Calculated properties

At the r2SCAN ΔSCF on r2SCAN+rVV10 geometries level, a surface Ta atom (bonded to 4 N, and to C of the adsorbate; 0.7 Å below the adsorbate-free surface's top heavy atom; one of 2 alike) beside reacted CF2 (split into C (on N and Ta) and 2 × F (on Ta)) on clean, distorted cubic TaN(100) surface (coverage 0.65 per nm²) (remark: its lab check passed, but had no case like this; the thin slab distorts; the surface is metastable, as it has a lower form; the slab is probably too thin, so it may be 0.4 eV off; other products may be lower) shows a Ta 4f7/2 BE shift from the substrate signal of -0.39 eV, a Ta 4f7/2 initial-state shift vs. the substrate line of -0.51 eV and a final-state term of ΔEB(Ta 4f7/2) relative to the substrate peak of 0.12 eV.